Relaxed structures from a DFT study of these cases:
- H2 adsorbed on amorphous SiO2 with 4.1 OH per nm², carrying the product of O-H* + CoCp(CO)2 → O-Co(CO)2* + CpH
- the reaction Co(CO)2* + H2 → CoH(CO)2* + H* (with that H on an atom that held the fragment) on amorphous SiO2 with 4.1 OH per nm², carrying the product of O-H* + CoCp(CO)2 → O-Co(CO)2* + CpH
- the reaction Co(CO)2* + H2 → Co(CO)(H2)* + CO on amorphous SiO2 with 4.1 OH per nm², carrying the product of O-H* + CoCp(CO)2 → O-Co(CO)2* + CpH

They can include metastable forms and reference structures, such as a clean host or a free molecule. Learned potentials proposed many of the starting structures, and made any amorphous part.

A slab (C2CoH11O62Si29), relaxed in r2SCAN+rVV10 with the first 34 atoms held:
105
Lattice="12.0481 0 0 -0.1842 12.0409 0 0 0 27.5" pbc="T T F"
H 6.495 8.504 6
H 1.397 2.37 6.221
H 5.891 4.253 6.189
H 11.44 11.547 6.236
O 0.269 11.59 6.618
O 0.771 2.226 6.933
O 8.161 3.645 7.092
H 10.634 4.226 7.212
Si 6.606 3.958 7.436
Si 6.571 8.685 7.449
Si 0.771 0.764 7.654
O 7.192 10.182 7.744
H 2.94 4.14 7.884
Si 9.444 3.98 8.027
O 5.941 2.668 8.148
O 7.549 7.546 8.092
O 5.076 8.57 8.086
O 2.237 0.405 8.21
O 6.488 5.182 8.481
O 9.145 0.083 8.704
O 11.695 0.874 8.784
O 9.067 5.368 8.81
O 3.884 10.753 8.875
O 9.703 2.679 8.951
Si 7.654 6.183 8.968
Si 7.948 10.878 9
Si 3.326 0.06 9.346
Si 10.2 1.178 9.301
Si 4.285 9.267 9.312
O 8.806 9.659 9.647
O 2.968 8.441 9.835
O 6.863 11.426 10.101
O 5.329 9.28 10.562
O 2.308 11.819 10.685
Si 3.018 4.295 9.33
O 3.011 5.891 9.467
O 4.47 1.165 9.66
Si 5.365 2.514 9.666
O 4.389 3.75 9.988
O 1.814 3.585 10.152
O 7.334 6.412 10.543
Si 2.844 7.022 10.577
O 6.538 2.62 10.793
O 10.366 1.097 10.9
Si 9.194 9.481 11.218
O 1.4 6.786 11.281
O 11.741 3.283 11.548
O 10.681 9.999 11.505
O 4.125 7.036 11.586
O 9.056 3.194 11.742
Si 1.308 3.31 11.669
O 9.006 7.966 11.722
Si 7.111 11.502 11.706
Si 10.461 2.372 11.903
Si 4.958 8.406 11.913
O 7.993 0.867 12.014
Si 7.629 2.438 11.98
Si 7.659 7.092 11.965
Si 2.011 0.281 12.142
O 8.167 10.359 12.102
O 1.953 1.914 12.22
O 0.334 11.784 12.371
O 6.406 7.997 12.483
O 1.708 4.572 12.639
Si 1.174 6.113 12.747
O 5.866 11.378 12.734
Si 11.43 10.573 12.816
O 3.988 9.269 12.865
O 7.945 6.086 13.2
O 11.706 6.117 13.35
O 2.761 11.62 13.268
O 10.709 1.846 13.401
O 0.227 9.314 13.375
O 7.16 2.774 13.487
O 1.951 7.169 13.719
O 10.371 11.226 13.879
Si 3.374 10.284 13.967
Si 1.169 8.451 14.38
Si 5.939 11.362 14.387
Si 10.322 0.697 14.468
Si 8.187 6.547 14.749
H 8.041 10.665 14.702
O 8.762 0.941 14.814
Si 7.431 1.903 14.868
Si 11.274 6.506 14.884
O 9.737 6.968 14.897
O 2.29 9.492 14.886
O 7.14 10.374 14.886
O 4.572 10.727 14.94
O 6.225 0.818 14.953
H 7.158 8.594 15.071
O 7.189 7.65 15.312
O 0.144 7.75 15.434
H 8.419 4.446 15.728
O 7.882 5.266 15.747
O 11.275 0.781 15.768
O 11.482 5.182 15.803
O 7.501 2.903 16.097
Co 6.236 4.288 16.14
C 5.155 5.627 16.133
O 4.369 6.46 16.113
H 11.325 1.61 16.247
C 4.901 3.288 16.471
O 3.987 2.635 16.693
H 11.757 5.316 16.712

A slab (C2CoH13O62Si29), relaxed in r2SCAN+rVV10 with the first 34 atoms held:
107
Lattice="12.0481 0 0 -0.1842 12.0409 0 0 0 27.5" pbc="T T F"
H 6.495 8.504 6
H 1.397 2.37 6.221
H 5.891 4.253 6.189
H 11.44 11.547 6.236
O 0.269 11.59 6.618
O 0.771 2.226 6.933
O 8.161 3.645 7.092
H 10.634 4.226 7.212
Si 6.606 3.958 7.436
Si 6.571 8.685 7.449
Si 0.771 0.764 7.654
O 7.192 10.182 7.744
H 2.94 4.14 7.884
Si 9.444 3.98 8.027
O 5.941 2.668 8.148
O 7.549 7.546 8.092
O 5.076 8.57 8.086
O 2.237 0.405 8.21
O 6.488 5.182 8.481
O 9.145 0.083 8.704
O 11.695 0.874 8.784
O 9.067 5.368 8.81
O 3.884 10.753 8.875
O 9.703 2.679 8.951
Si 7.654 6.183 8.968
Si 7.948 10.878 9
Si 3.326 0.06 9.346
Si 10.2 1.178 9.301
Si 4.285 9.267 9.312
O 8.806 9.659 9.647
O 2.968 8.441 9.835
O 6.863 11.426 10.101
O 5.329 9.28 10.562
O 2.308 11.819 10.685
Si 3.019 4.295 9.33
O 3.019 5.891 9.459
O 4.471 1.164 9.66
Si 5.366 2.514 9.666
O 4.388 3.747 9.989
O 1.812 3.592 10.157
O 7.332 6.413 10.542
Si 2.849 7.019 10.571
O 6.54 2.622 10.791
O 10.364 1.095 10.901
Si 9.194 9.48 11.218
O 1.402 6.778 11.269
O 10.68 9.998 11.507
O 11.74 3.276 11.558
O 4.127 7.033 11.582
Si 1.308 3.308 11.673
O 9.004 7.965 11.723
Si 7.108 11.5 11.706
O 9.057 3.188 11.754
Si 10.46 2.363 11.912
Si 4.957 8.405 11.912
O 7.988 0.866 12.016
Si 7.626 2.437 11.983
Si 7.657 7.092 11.965
Si 2.012 0.278 12.143
O 8.168 10.36 12.103
O 1.955 1.912 12.221
O 0.337 11.778 12.371
O 6.405 7.999 12.483
O 1.703 4.571 12.647
Si 1.174 6.117 12.737
O 5.863 11.371 12.732
Si 11.431 10.57 12.818
O 3.982 9.265 12.861
O 7.938 6.085 13.199
O 11.712 6.127 13.346
O 2.761 11.617 13.269
O 10.711 1.831 13.409
O 0.219 9.308 13.381
O 7.146 2.774 13.487
O 1.96 7.169 13.706
O 10.376 11.227 13.883
Si 3.369 10.278 13.967
Si 1.168 8.441 14.377
Si 5.932 11.357 14.386
Si 10.303 0.691 14.479
Si 8.179 6.544 14.748
H 8.035 10.658 14.695
O 8.741 0.936 14.807
O 6.207 0.815 14.948
Si 7.412 1.902 14.868
Si 11.257 6.498 14.886
O 9.727 6.966 14.894
O 2.286 9.485 14.884
O 7.135 10.371 14.887
O 4.569 10.716 14.939
H 7.148 8.59 15.065
O 7.178 7.647 15.309
O 0.157 7.72 15.43
O 7.872 5.261 15.742
O 11.219 0.785 15.805
H 8.445 4.469 15.759
O 11.331 5.192 15.845
O 7.487 2.891 16.104
Co 6.228 4.28 16.129
H 0.141 4.851 16.106
C 5.144 5.615 16.098
O 4.353 6.444 16.068
H 10.995 1.438 16.47
C 4.89 3.288 16.468
O 3.969 2.643 16.689
H 6.951 7.265 18.094
H 6.934 6.822 18.69

A slab (C2CoH13O62Si29), relaxed in r2SCAN+rVV10 with the first 34 atoms held:
107
Lattice="12.0481 0 0 -0.1842 12.0409 0 0 0 27.5" pbc="T T F"
H 6.495 8.504 6
H 1.397 2.37 6.221
H 5.891 4.253 6.189
H 11.44 11.547 6.236
O 0.269 11.59 6.618
O 0.771 2.226 6.933
O 8.161 3.645 7.092
H 10.634 4.226 7.212
Si 6.606 3.958 7.436
Si 6.571 8.685 7.449
Si 0.771 0.764 7.654
O 7.192 10.182 7.744
H 2.94 4.14 7.884
Si 9.444 3.98 8.027
O 5.941 2.668 8.148
O 7.549 7.546 8.092
O 5.076 8.57 8.086
O 2.237 0.405 8.21
O 6.488 5.182 8.481
O 9.145 0.083 8.704
O 11.695 0.874 8.784
O 9.067 5.368 8.81
O 3.884 10.753 8.875
O 9.703 2.679 8.951
Si 7.654 6.183 8.968
Si 7.948 10.878 9
Si 3.326 0.06 9.346
Si 10.2 1.178 9.301
Si 4.285 9.267 9.312
O 8.806 9.659 9.647
O 2.968 8.441 9.835
O 6.863 11.426 10.101
O 5.329 9.28 10.562
O 2.308 11.819 10.685
Si 3.017 4.295 9.33
O 3.012 5.891 9.463
O 4.47 1.165 9.66
Si 5.365 2.514 9.667
O 4.388 3.749 9.988
O 1.812 3.588 10.155
O 7.331 6.413 10.541
Si 2.847 7.021 10.574
O 6.538 2.622 10.794
O 10.364 1.096 10.9
Si 9.194 9.479 11.218
O 1.402 6.784 11.278
O 10.682 9.996 11.505
O 11.739 3.279 11.554
O 4.127 7.034 11.583
O 9.056 3.191 11.749
Si 1.307 3.309 11.671
O 9.004 7.965 11.723
Si 7.11 11.5 11.706
Si 10.46 2.367 11.909
Si 4.957 8.405 11.912
O 7.988 0.866 12.016
Si 7.626 2.437 11.983
Si 7.657 7.092 11.965
Si 2.011 0.279 12.143
O 8.169 10.36 12.102
O 1.953 1.912 12.221
O 0.336 11.778 12.372
O 6.405 7.998 12.484
O 1.706 4.571 12.643
Si 1.175 6.115 12.744
O 5.865 11.37 12.733
Si 11.431 10.569 12.817
O 3.983 9.266 12.861
O 7.938 6.082 13.196
O 2.763 11.619 13.268
O 10.708 1.836 13.405
O 11.711 6.126 13.352
O 0.223 9.307 13.378
O 7.155 2.773 13.49
O 1.96 7.167 13.716
O 10.374 11.222 13.881
Si 3.372 10.281 13.966
Si 1.171 8.445 14.378
Si 5.937 11.355 14.386
Si 10.314 0.69 14.473
Si 8.183 6.536 14.746
H 8.04 10.66 14.703
O 8.753 0.934 14.811
O 6.217 0.812 14.95
Si 7.423 1.897 14.868
Si 11.273 6.499 14.894
O 9.735 6.942 14.892
O 2.289 9.49 14.885
O 7.139 10.369 14.886
O 4.572 10.718 14.939
H 7.158 8.586 15.068
O 7.189 7.643 15.311
O 0.157 7.735 15.437
H 8.432 4.452 15.749
O 7.871 5.254 15.74
O 11.251 0.774 15.785
O 11.419 5.197 15.852
O 7.493 2.888 16.105
Co 6.232 4.277 16.148
C 5.149 5.613 16.135
O 4.361 6.444 16.118
H 11.185 1.547 16.347
C 4.902 3.279 16.507
H 0.113 5.159 16.457
O 3.991 2.629 16.747
H 8.131 3.619 18.566
H 8.308 4.041 19.152

A slab (C2CoH11O62Si29), relaxed in r2SCAN+rVV10 with the first 34 atoms held:
105
Lattice="12.0481 0 0 -0.1842 12.0409 0 0 0 27.5" pbc="T T F"
H 6.495 8.504 6
H 1.397 2.37 6.221
H 5.891 4.253 6.189
H 11.44 11.547 6.236
O 0.269 11.59 6.618
O 0.771 2.226 6.933
O 8.161 3.645 7.092
H 10.634 4.226 7.212
Si 6.606 3.958 7.436
Si 6.571 8.685 7.449
Si 0.771 0.764 7.654
O 7.192 10.182 7.744
H 2.94 4.14 7.884
Si 9.444 3.98 8.027
O 5.941 2.668 8.148
O 7.549 7.546 8.092
O 5.076 8.57 8.086
O 2.237 0.405 8.21
O 6.488 5.182 8.481
O 9.145 0.083 8.704
O 11.695 0.874 8.784
O 9.067 5.368 8.81
O 3.884 10.753 8.875
O 9.703 2.679 8.951
Si 7.654 6.183 8.968
Si 7.948 10.878 9
Si 3.326 0.06 9.346
Si 10.2 1.178 9.301
Si 4.285 9.267 9.312
O 8.806 9.659 9.647
O 2.968 8.441 9.835
O 6.863 11.426 10.101
O 5.329 9.28 10.562
O 2.308 11.819 10.685
Si 3.018 4.295 9.33
O 3.011 5.891 9.466
O 4.47 1.165 9.66
Si 5.365 2.514 9.666
O 4.389 3.75 9.988
O 1.814 3.585 10.152
O 7.334 6.412 10.542
Si 2.845 7.022 10.576
O 6.538 2.62 10.793
O 10.365 1.097 10.9
Si 9.194 9.481 11.218
O 1.399 6.786 11.279
O 11.74 3.282 11.548
O 10.681 10 11.505
O 4.125 7.035 11.586
O 9.056 3.194 11.742
Si 1.308 3.31 11.669
O 9.006 7.966 11.723
Si 7.11 11.501 11.705
Si 10.461 2.371 11.904
Si 4.958 8.405 11.913
O 7.991 0.867 12.016
Si 7.628 2.438 11.98
Si 7.659 7.092 11.965
Si 2.011 0.281 12.142
O 8.167 10.359 12.102
O 1.954 1.914 12.22
O 0.334 11.784 12.371
O 6.405 7.996 12.483
O 1.706 4.573 12.639
Si 1.173 6.114 12.745
O 5.865 11.375 12.733
Si 11.43 10.574 12.816
O 3.986 9.268 12.864
O 7.945 6.086 13.2
O 11.705 6.119 13.348
O 2.761 11.62 13.268
O 10.708 1.846 13.402
O 0.224 9.314 13.376
O 7.16 2.775 13.487
O 1.951 7.169 13.717
O 10.37 11.227 13.879
Si 3.373 10.283 13.967
Si 1.168 8.451 14.379
Si 5.939 11.36 14.386
Si 10.32 0.697 14.469
Si 8.187 6.542 14.749
H 8.041 10.664 14.7
O 8.761 0.942 14.816
Si 7.429 1.903 14.868
Si 11.278 6.502 14.886
O 9.738 6.951 14.902
O 2.29 9.491 14.886
O 7.141 10.373 14.885
O 4.573 10.724 14.939
O 6.224 0.816 14.951
H 7.162 8.592 15.069
O 7.194 7.65 15.313
O 0.146 7.747 15.434
H 8.413 4.444 15.737
O 7.873 5.262 15.746
O 11.273 0.781 15.77
O 11.492 5.181 15.809
O 7.493 2.9 16.099
Co 6.227 4.285 16.134
C 5.144 5.622 16.111
O 4.359 6.455 16.084
H 11.312 1.605 16.258
C 4.894 3.284 16.471
O 3.98 2.631 16.691
H 11.862 5.311 16.684

A slab (C2CoH13O62Si29), relaxed in r2SCAN+rVV10 with the first 34 atoms held:
107
Lattice="12.0481 0 0 -0.1842 12.0409 0 0 0 27.5" pbc="T T F"
H 6.495 8.504 6
H 1.397 2.37 6.221
H 5.891 4.253 6.189
H 11.44 11.547 6.236
O 0.269 11.59 6.618
O 0.771 2.226 6.933
O 8.161 3.645 7.092
H 10.634 4.226 7.212
Si 6.606 3.958 7.436
Si 6.571 8.685 7.449
Si 0.771 0.764 7.654
O 7.192 10.182 7.744
H 2.94 4.14 7.884
Si 9.444 3.98 8.027
O 5.941 2.668 8.148
O 7.549 7.546 8.092
O 5.076 8.57 8.086
O 2.237 0.405 8.21
O 6.488 5.182 8.481
O 9.145 0.083 8.704
O 11.695 0.874 8.784
O 9.067 5.368 8.81
O 3.884 10.753 8.875
O 9.703 2.679 8.951
Si 7.654 6.183 8.968
Si 7.948 10.878 9
Si 3.326 0.06 9.346
Si 10.2 1.178 9.301
Si 4.285 9.267 9.312
O 8.806 9.659 9.647
O 2.968 8.441 9.835
O 6.863 11.426 10.101
O 5.329 9.28 10.562
O 2.308 11.819 10.685
Si 3.027 4.292 9.323
O 3.032 5.888 9.447
O 4.472 1.163 9.661
Si 5.363 2.515 9.666
O 4.396 3.753 9.984
O 1.824 3.562 10.128
O 7.337 6.42 10.539
Si 2.85 7.014 10.558
O 6.533 2.623 10.8
O 10.344 1.091 10.902
O 1.389 6.772 11.22
Si 9.177 9.496 11.222
O 11.758 3.257 11.524
O 10.648 10.05 11.505
Si 1.328 3.293 11.649
O 4.12 7.031 11.579
O 9.059 3.204 11.696
O 9.016 7.978 11.709
Si 7.085 11.508 11.708
Si 10.461 2.381 11.883
Si 4.968 8.388 11.918
Si 7.639 2.457 11.967
Si 7.689 7.081 11.965
Si 1.992 0.272 12.136
O 7.958 0.876 12.057
O 8.132 10.359 12.11
O 1.97 1.905 12.219
O 0.296 11.825 12.354
O 6.41 7.949 12.503
O 1.723 4.566 12.594
Si 1.149 6.091 12.677
O 5.824 11.392 12.722
Si 11.403 10.611 12.816
O 4.014 9.245 12.897
O 8.055 6.04 13.143
O 4.579 4.175 13.275
O 11.681 6.041 13.261
O 2.699 11.562 13.261
O 10.66 1.887 13.399
O 0.196 9.354 13.365
O 7.236 2.831 13.5
O 1.884 7.164 13.663
O 10.355 11.265 13.893
Si 3.323 10.239 13.976
C 4.959 4.779 14.175
Si 1.078 8.416 14.354
Si 5.872 11.373 14.373
Si 10.33 0.734 14.477
H 7.963 10.587 14.648
Si 8.362 6.438 14.7
Si 7.434 1.884 14.806
O 6.206 0.848 14.922
O 8.768 0.961 14.877
Si 11.43 6.21 14.886
H 7.458 8.559 14.939
O 2.241 9.423 14.879
O 7.054 10.4 14.909
O 4.497 10.774 14.943
O 8.252 8.008 14.979
O 9.855 6.009 15.124
O -0.007 7.681 15.325
Co 5.332 5.829 15.53
O 7.302 5.591 15.634
H 7.437 4.62 15.739
O 0.136 5.049 15.725
O 11.303 0.878 15.756
H 11.56 1.761 16.03
O 7.437 2.965 16.032
C 3.775 6.149 16
H 0.986 5.303 16.106
O 2.705 6.326 16.417
H 5.388 6.888 16.612
H 7.49 2.648 16.936

A slab (C2CoH13O62Si29), relaxed in r2SCAN+rVV10 with the first 34 atoms held:
107
Lattice="12.0481 0 0 -0.1842 12.0409 0 0 0 27.5" pbc="T T F"
H 6.495 8.504 6
H 1.397 2.37 6.221
H 5.891 4.253 6.189
H 11.44 11.547 6.236
O 0.269 11.59 6.618
O 0.771 2.226 6.933
O 8.161 3.645 7.092
H 10.634 4.226 7.212
Si 6.606 3.958 7.436
Si 6.571 8.685 7.449
Si 0.771 0.764 7.654
O 7.192 10.182 7.744
H 2.94 4.14 7.884
Si 9.444 3.98 8.027
O 5.941 2.668 8.148
O 7.549 7.546 8.092
O 5.076 8.57 8.086
O 2.237 0.405 8.21
O 6.488 5.182 8.481
O 9.145 0.083 8.704
O 11.695 0.874 8.784
O 9.067 5.368 8.81
O 3.884 10.753 8.875
O 9.703 2.679 8.951
Si 7.654 6.183 8.968
Si 7.948 10.878 9
Si 3.326 0.06 9.346
Si 10.2 1.178 9.301
Si 4.285 9.267 9.312
O 8.806 9.659 9.647
O 2.968 8.441 9.835
O 6.863 11.426 10.101
O 5.329 9.28 10.562
O 2.308 11.819 10.685
Si 3.019 4.295 9.33
O 3.019 5.891 9.459
O 4.471 1.164 9.66
Si 5.366 2.513 9.666
O 4.388 3.747 9.989
O 1.813 3.592 10.157
O 7.332 6.413 10.542
Si 2.849 7.019 10.571
O 6.541 2.622 10.791
O 10.364 1.095 10.901
Si 9.194 9.48 11.218
O 1.402 6.778 11.268
O 10.68 9.998 11.507
O 11.74 3.276 11.558
O 4.127 7.033 11.582
Si 1.308 3.308 11.673
O 9.004 7.965 11.722
Si 7.108 11.5 11.706
O 9.057 3.188 11.755
Si 10.461 2.362 11.913
Si 4.957 8.405 11.912
O 7.988 0.866 12.016
Si 7.626 2.436 11.983
Si 7.657 7.092 11.964
Si 2.012 0.278 12.143
O 8.167 10.359 12.103
O 1.955 1.912 12.221
O 0.336 11.778 12.371
O 6.405 7.999 12.483
O 1.704 4.57 12.647
Si 1.175 6.116 12.737
O 5.863 11.372 12.732
Si 11.431 10.57 12.818
O 3.982 9.265 12.861
O 7.938 6.085 13.199
O 11.712 6.127 13.345
O 2.761 11.617 13.269
O 10.711 1.83 13.409
O 0.219 9.307 13.381
O 7.146 2.773 13.486
O 1.961 7.169 13.706
O 10.377 11.227 13.883
Si 3.369 10.277 13.967
Si 1.168 8.44 14.377
Si 5.932 11.357 14.386
Si 10.302 0.691 14.479
Si 8.18 6.545 14.748
H 8.035 10.657 14.694
O 8.74 0.936 14.807
O 6.207 0.815 14.949
Si 7.412 1.902 14.868
Si 11.257 6.498 14.885
O 9.727 6.97 14.892
O 2.286 9.485 14.885
O 7.135 10.371 14.887
O 4.569 10.716 14.94
H 7.148 8.59 15.066
O 7.178 7.647 15.309
O 0.158 7.718 15.43
O 7.875 5.261 15.742
O 11.217 0.786 15.806
H 8.448 4.47 15.758
O 11.327 5.191 15.843
O 7.487 2.891 16.104
Co 6.23 4.282 16.128
H 0.135 4.844 16.1
C 5.147 5.618 16.1
O 4.356 6.446 16.07
H 10.985 1.433 16.475
C 4.89 3.29 16.461
O 3.967 2.648 16.681
H 6.946 7.223 18.137
H 6.935 6.746 18.707

A slab (C2CoH13O62Si29), relaxed in r2SCAN+rVV10 with the first 34 atoms held:
107
Lattice="12.0481 0 0 -0.1842 12.0409 0 0 0 27.5" pbc="T T F"
H 6.495 8.504 6
H 1.397 2.37 6.221
H 5.891 4.253 6.189
H 11.44 11.547 6.236
O 0.269 11.59 6.618
O 0.771 2.226 6.933
O 8.161 3.645 7.092
H 10.634 4.226 7.212
Si 6.606 3.958 7.436
Si 6.571 8.685 7.449
Si 0.771 0.764 7.654
O 7.192 10.182 7.744
H 2.94 4.14 7.884
Si 9.444 3.98 8.027
O 5.941 2.668 8.148
O 7.549 7.546 8.092
O 5.076 8.57 8.086
O 2.237 0.405 8.21
O 6.488 5.182 8.481
O 9.145 0.083 8.704
O 11.695 0.874 8.784
O 9.067 5.368 8.81
O 3.884 10.753 8.875
O 9.703 2.679 8.951
Si 7.654 6.183 8.968
Si 7.948 10.878 9
Si 3.326 0.06 9.346
Si 10.2 1.178 9.301
Si 4.285 9.267 9.312
O 8.806 9.659 9.647
O 2.968 8.441 9.835
O 6.863 11.426 10.101
O 5.329 9.28 10.562
O 2.308 11.819 10.685
Si 3.018 4.295 9.33
O 3.012 5.891 9.465
O 4.47 1.165 9.659
Si 5.365 2.514 9.666
O 4.389 3.75 9.987
O 1.814 3.585 10.151
O 7.335 6.413 10.543
Si 2.845 7.021 10.575
O 6.537 2.62 10.793
O 10.364 1.098 10.9
Si 9.194 9.482 11.218
O 1.399 6.785 11.278
O 11.741 3.284 11.546
O 10.68 10.003 11.508
O 4.125 7.034 11.585
O 9.054 3.195 11.738
Si 1.309 3.309 11.668
O 9.007 7.967 11.723
Si 7.109 11.502 11.705
Si 10.46 2.374 11.902
Si 4.958 8.405 11.913
O 7.99 0.867 12.019
Si 7.628 2.438 11.981
Si 7.66 7.093 11.965
Si 2.011 0.28 12.142
O 8.166 10.36 12.102
O 1.953 1.913 12.219
O 0.334 11.784 12.375
O 6.405 7.996 12.483
O 1.709 4.572 12.638
Si 1.174 6.113 12.744
O 5.863 11.373 12.73
Si 11.427 10.577 12.82
O 3.985 9.266 12.864
O 7.949 6.088 13.2
O 11.706 6.114 13.348
O 2.762 11.619 13.267
O 10.705 1.851 13.401
O 0.218 9.316 13.383
O 7.162 2.778 13.488
O 1.949 7.172 13.715
O 10.365 11.232 13.882
Si 3.373 10.282 13.966
Si 1.166 8.451 14.38
Si 5.938 11.359 14.383
Si 10.32 0.705 14.471
H 8.043 10.669 14.695
O 8.761 0.951 14.824
Si 8.189 6.542 14.751
O 6.222 0.816 14.945
Si 7.425 1.905 14.869
Si 11.284 6.492 14.889
O 9.743 6.935 14.915
O 2.288 9.492 14.885
O 7.144 10.376 14.881
O 4.574 10.722 14.938
H 7.17 8.599 15.063
O 7.203 7.657 15.31
O 0.147 7.743 15.436
H 8.4 4.447 15.749
O 7.858 5.264 15.743
O 11.28 0.792 15.766
O 11.516 5.169 15.803
O 4.351 6.472 16.036
O 7.472 2.903 16.102
Co 6.206 4.291 16.11
C 5.13 5.633 16.074
H 11.355 1.631 16.223
C 4.861 3.297 16.418
O 3.939 2.649 16.623
H 11.835 5.302 16.698
H 7.669 4.035 18.663
H 7.808 4.598 19.128

A slab (C2CoH11O62Si29), relaxed in r2SCAN+rVV10 with the first 34 atoms held:
105
Lattice="12.0481 0 0 -0.1842 12.0409 0 0 0 27.5" pbc="T T F"
H 6.495 8.504 6
H 1.397 2.37 6.221
H 5.891 4.253 6.189
H 11.44 11.547 6.236
O 0.269 11.59 6.618
O 0.771 2.226 6.933
O 8.161 3.645 7.092
H 10.634 4.226 7.212
Si 6.606 3.958 7.436
Si 6.571 8.685 7.449
Si 0.771 0.764 7.654
O 7.192 10.182 7.744
H 2.94 4.14 7.884
Si 9.444 3.98 8.027
O 5.941 2.668 8.148
O 7.549 7.546 8.092
O 5.076 8.57 8.086
O 2.237 0.405 8.21
O 6.488 5.182 8.481
O 9.145 0.083 8.704
O 11.695 0.874 8.784
O 9.067 5.368 8.81
O 3.884 10.753 8.875
O 9.703 2.679 8.951
Si 7.654 6.183 8.968
Si 7.948 10.878 9
Si 3.326 0.06 9.346
Si 10.2 1.178 9.301
Si 4.285 9.267 9.312
O 8.806 9.659 9.647
O 2.968 8.441 9.835
O 6.863 11.426 10.101
O 5.329 9.28 10.562
O 2.308 11.819 10.685
Si 3.019 4.295 9.33
O 3.02 5.892 9.459
O 4.471 1.164 9.66
Si 5.366 2.513 9.666
O 4.388 3.747 9.989
O 1.813 3.593 10.157
O 7.333 6.412 10.542
Si 2.849 7.019 10.571
O 6.541 2.621 10.79
O 10.364 1.095 10.901
Si 9.194 9.48 11.218
O 1.401 6.779 11.268
O 10.68 9.998 11.507
O 11.74 3.276 11.556
O 4.127 7.033 11.583
Si 1.307 3.308 11.672
O 9.004 7.965 11.723
Si 7.108 11.5 11.706
O 9.057 3.189 11.753
Si 10.46 2.363 11.912
Si 4.957 8.405 11.912
O 7.988 0.866 12.017
Si 7.626 2.437 11.982
Si 7.657 7.091 11.965
Si 2.012 0.278 12.143
O 8.167 10.359 12.103
O 1.955 1.912 12.221
O 0.336 11.779 12.371
O 6.405 7.998 12.482
O 1.702 4.571 12.647
Si 1.174 6.117 12.737
O 5.863 11.372 12.732
Si 11.43 10.571 12.818
O 3.983 9.266 12.861
O 7.939 6.085 13.2
O 11.711 6.128 13.346
O 2.761 11.617 13.269
O 10.711 1.832 13.408
O 0.219 9.309 13.382
O 7.146 2.775 13.485
O 1.96 7.17 13.706
O 10.375 11.228 13.883
Si 3.37 10.278 13.967
Si 1.168 8.442 14.377
Si 5.932 11.358 14.386
Si 10.303 0.693 14.478
Si 8.179 6.546 14.749
H 8.036 10.658 14.693
O 8.741 0.94 14.808
O 6.207 0.817 14.947
Si 7.411 1.904 14.867
Si 11.257 6.499 14.886
O 9.727 6.969 14.895
O 2.286 9.486 14.884
O 7.135 10.374 14.887
O 4.569 10.718 14.939
H 7.148 8.592 15.071
O 7.177 7.648 15.308
O 0.158 7.721 15.43
O 7.874 5.264 15.746
O 11.22 0.785 15.804
H 8.443 4.469 15.756
O 11.331 5.193 15.845
O 7.484 2.895 16.102
Co 6.229 4.287 16.133
H 0.141 4.852 16.104
C 5.148 5.626 16.108
O 4.358 6.455 16.079
H 11.006 1.446 16.463
C 4.889 3.296 16.467
O 3.967 2.652 16.687

A slab (CCoH13O61Si29, net moment 2 μB), relaxed in r2SCAN+rVV10 with the first 34 atoms held:
105
Lattice="12.0481 0 0 -0.1842 12.0409 0 0 0 27.5" pbc="T T F"
H 6.495 8.504 6
H 1.397 2.37 6.221
H 5.891 4.253 6.189
H 11.44 11.547 6.236
O 0.269 11.59 6.618
O 0.771 2.226 6.933
O 8.161 3.645 7.092
H 10.634 4.226 7.212
Si 6.606 3.958 7.436
Si 6.571 8.685 7.449
Si 0.771 0.764 7.654
O 7.192 10.182 7.744
H 2.94 4.14 7.884
Si 9.444 3.98 8.027
O 5.941 2.668 8.148
O 7.549 7.546 8.092
O 5.076 8.57 8.086
O 2.237 0.405 8.21
O 6.488 5.182 8.481
O 9.145 0.083 8.704
O 11.695 0.874 8.784
O 9.067 5.368 8.81
O 3.884 10.753 8.875
O 9.703 2.679 8.951
Si 7.654 6.183 8.968
Si 7.948 10.878 9
Si 3.326 0.06 9.346
Si 10.2 1.178 9.301
Si 4.285 9.267 9.312
O 8.806 9.659 9.647
O 2.968 8.441 9.835
O 6.863 11.426 10.101
O 5.329 9.28 10.562
O 2.308 11.819 10.685
Si 3.012 4.293 9.33
O 3.013 5.89 9.459
O 4.471 1.164 9.66
Si 5.365 2.515 9.668
O 4.381 3.745 9.989
O 1.804 3.592 10.156
O 7.332 6.411 10.542
Si 2.851 7.019 10.569
O 6.534 2.632 10.798
O 10.358 1.093 10.901
Si 9.196 9.481 11.217
O 1.406 6.785 11.272
O 10.685 9.994 11.501
O 11.733 3.268 11.567
O 4.132 7.029 11.578
Si 1.301 3.306 11.673
O 9.005 7.966 11.719
Si 7.108 11.498 11.707
O 9.05 3.184 11.774
Si 10.452 2.354 11.921
Si 4.958 8.403 11.91
O 7.976 0.868 12.01
Si 7.613 2.437 11.997
Si 7.659 7.092 11.964
Si 2.012 0.279 12.141
O 8.175 10.364 12.103
O 1.955 1.912 12.22
O 0.337 11.778 12.365
O 6.406 7.998 12.482
O 1.694 4.57 12.645
Si 1.176 6.118 12.736
O 5.865 11.357 12.736
Si 11.441 10.562 12.809
O 3.976 9.259 12.856
O 7.944 6.09 13.202
O 11.71 6.143 13.334
O 2.759 11.616 13.269
O 10.709 1.812 13.414
O 0.242 9.3 13.357
O 7.127 2.763 13.502
O 1.969 7.158 13.714
O 10.399 11.207 13.89
Si 3.367 10.274 13.961
Si 1.174 8.437 14.37
Si 5.929 11.346 14.39
Si 10.285 0.668 14.475
Si 8.194 6.568 14.746
H 8.023 10.64 14.712
O 8.712 0.876 14.76
Si 7.406 1.879 14.883
Si 11.231 6.535 14.86
O 9.723 7.079 14.851
O 2.288 9.48 14.886
O 7.122 10.352 14.899
O 4.564 10.701 14.94
O 6.188 0.801 14.955
H 7.113 8.569 15.096
O 7.142 7.62 15.32
O 0.157 7.729 15.422
O 3.473 3.786 15.516
H 8.439 4.444 15.69
O 11.159 0.797 15.83
C 4.559 4.004 15.814
O 11.241 5.22 15.811
O 7.958 5.294 15.755
H -0.006 4.694 15.863
O 7.518 2.843 16.118
Co 6.241 4.342 16.264
H 10.823 1.374 16.518
H 5.857 4.015 17.935
H 6.293 4.671 18.003
